Simulation summary

According to LDA, B1 InN has a theoretical band-gap energy of 0.25 eV. Measurements on InN (P63mc) find a band gap of 0.7 eV (300 K, direct).
At the TASK level, BAl<sub>3</sub>Sb<sub>4</sub> [R3m, no. 160] shows a theoretical band-gap energy of 0.00 eV.
According to rMGGAC, CoAsS [P2<sub>1</sub>3, no. 198] has a theoretical band-gap energy of 1.36 eV. As measured, CoAsS (cobaltite, Pca21) has a band gap of 0.6 eV (298 K).
At the TM level, the Hf-Ta-In-Al compound HfTaInAl [P4mm, no. 99] shows a theoretical band-gap energy of 0.00 eV.